Crystal	Space group	Case	Functional	Remark	Result	observed
NiPd2	Immm	-	GGA-PBEsol	-	mass density 11.27 g/cm³; density of states at the Fermi level 1.64 per eV per atom	-
AlYSr2O5	No. 11	-	r²SCAN	-	average volume per atom 15 Å^3/atom	-
Mn6AlGe	P4/mmm	-	r²SCAN	-	formation enthalpy -0.2 eV atom⁻¹	-
Fe2Mg8O11	No. 164	-	HSE06	-	calculated energy band gap 2.9 eV	-
TcOsB4	P-6m2	-	r²SCAN	-	magnetic moment per atom 0.0 μ_B/atom	-
Mg10Bi2Te7(20-1) slab	No. 5	-	r²SCAN+rVV10	-	surface formation energy 0.5 J/m²	-
SnSb2Te4	No. 166	-	r²SCAN+rVV10	-	magnetic moment per atom 0.0 μ_B/atom	-
NaZnAsO4	P63	-	HSE06	-	calculated energy band gap 5.0 eV	-
RuAl2O5	No. 15	-	r²SCAN	-	magnetic moment per atom 0.0 μ_B/atom	-
ordered CoGe0.25Si0.75	No. 146	-	r²SCAN	-	average volume per atom 11 Å^3/atom	-
MnTa18Ti8	No. 229	-	r²SCAN	-	average volume per atom 18 Å^3/atom	-
MgSiB2O6	No. 148	-	r²SCAN	-	magnetic moment per atom 0.0 μ_B/atom	-
HfScLaO5	No. 19	-	r²SCAN	-	average volume per atom 14 Å^3/atom	-
CoFe3N	No. 221	-	r²SCAN	-	formation enthalpy 0.0 eV atom⁻¹	-
ordered Ba0.5Sr0.5AgBi(201) slab	No. 58	-	r²SCAN+rVV10	-	surface formation energy 0.7 J/m²	-
GeBPO5	P212121	no spin	r²SCAN+rVV10	-	average volume per atom 14 Å^3/atom	-
PtPdCo2Ge2	No. 99	-	r²SCAN	-	magnetic moment per atom 0.0 μ_B/atom	-
Cu3Sm2O6	No. 12	-	r²SCAN+U	-	average volume per atom 12 Å^3/atom	-
ScIn2N3	Cm	-	r²SCAN	-	calculated energy band gap 0.2 eV	-
Cs2SbH	No. 129	-	r²SCAN+rVV10	-	calculated smallest direct band-gap energy Eg,dir 1.23 eV	-
MoO7SeN	No. 108	-	r²SCAN+rVV10	the magnetic order is undecided	maximum on-site magnetic moment 0.15 Bohr magnetons; μ_0M_s 0.07 T; magnitude of the spin polarisation P at the Fermi energy 91 %	-
1T-CoTe2	-	-	r²SCAN+rVV10	-	formation enthalpy -0.2 eV atom⁻¹	CoTe2 (Pnnm): formation enthalpy = -19.5 kcal/mol (measured at 603-723 K, corrected to 298 K with estimated heat capacity change, emf cell)
K2Cd4MnO16ClH8	No. 1	-	r²SCAN, harmonic	-	softest optical mode frequency at the Γ point (r2SCAN, negative for an unstable mode) 31 1/cm; largest vibrational wavenumber at the Brillouin-zone centre (r2SCAN, LO shift omitted) 3805 1/cm; ω_min at cell-doubling q-points (r2SCAN, negative if imaginary) 16 1/cm; largest imaginary phonon frequency (r2SCAN, given as negative, 0 if none) 0 1/cm; maximum phonon frequency (r2SCAN) 3806 1/cm; ⟨ωph⟩ (r2SCAN) 661 1/cm	-
Ir3Co	No. 139	-	r²SCAN	-	magnetic moment per atom 0.7 μ_B/atom	-